First-principles data

stannite-type ZnCu2GeS4, neutral Ge monovacancy, under germanium-rich conditions / DFT-r2SCAN (remark: ends as Cu on Ge's site beside a vacancy of Cu) / net moment change 0.0 μB
HfPdPt2 (space group P4/mmm) / DFT-r2SCAN / principal EFG component Vzz at the Pt site -12.8 ×10²¹ V/m² / platinum electric field gradient (EFG) asymmetry parameter 0.53
lanthanum arsenide LaAs2 (space group #14), substitutional Sn impurity at the As site, Wyckoff 4e, x = 0.28, y = 0.62, z = 0.45 / DD-RSH-CAM / (1-/0) charge transition level above the VBM 0.11 eV / (1-/0) charge transition level below the CBM 0.14 eV
CoCO5 (space group #1) / r2SCAN+U+rVV10 / me* 11.00 mₑ
titanium iridium telluride Ti6IrTe2 (space group #189) / DFT-r2SCAN / principal EFG component Vzz at the Ir site 36.3 ×10²¹ V/m² / iridium electric field gradient (EFG) asymmetry parameter 0.00 / absolute value of the nuclear quadrupole coupling constant of iridium 716 MHz / highest zero-field quadrupole resonance frequency of the Ir nuclei 358 MHz
Na2BO3H (space group #62), calculated at 300 K / DFT-r2SCAN / a-axis lattice thermal conductivity of a single 100 nm grain 2.8 W m⁻¹ K⁻¹ / lattice thermal conductivity along the b axis within a single 100 nm grain 3.3 W m⁻¹ K⁻¹ / lattice contribution to the thermal conductivity along c within one grain of size 100 nm 1.5 W m⁻¹ K⁻¹
intermetallic Ti5NbIr2 (space group #115) / DFT-r2SCAN / absolute value of the nuclear quadrupole coupling constant of iridium 86.1 MHz / highest zero-field quadrupole resonance frequency of the Ir nuclei 43.0 MHz
rubidium mercury palladium fluoride RbHgPd2F8 (space group #2) / DFT-r2SCAN / principal EFG component Vzz at the Hg site 18.7 ×10²¹ V/m² / mercury electric field gradient (EFG) asymmetry parameter 0.71